Computed values

1. MgScHf(100) slab (P4/nmm, No. 129), 9.5-Å-thick slab: WC density of states within about 0.2 eV of the Fermi energy 1.235 states/eV per atom
2. YScIr(001) slab (Pnma, No. 62), 8.6-Å-thick slab: HSEsol density of states within about 0.2 eV of the Fermi energy 0.746 states/eV per atom